Computed values

* Cu3AgPt2 (space group P4/mmm, no. 123): MACE-MPA-0 (machine-learned potential) Hill-averaged shear modulus GH 52.46 GPa, polycrystalline Young's modulus (Hill) 140.3 GPa, single-crystal elastic constant C11 232.5 GPa, single-crystal elastic constant C12 80.40 GPa, single-crystal elastic constant C13 129.6 GPa, single-crystal elastic constant C33 155.0 GPa
* Cs2Ga2BiAsO (space group Cm): DFT (PBEsol) Hill-averaged shear modulus GH 15.34 GPa, polycrystalline Young's modulus (Hill) 38.24 GPa, max. Γ phonon freq. (computed cell) 605.1 cm⁻¹, mixing energy relative to Cs2Ga2As2O and Cs2Ga2Bi2O in the C2/m structure 28.18 meV/atom, ν (Hill average) 0.246, polycrystalline P-wave velocity 2.796 km s⁻¹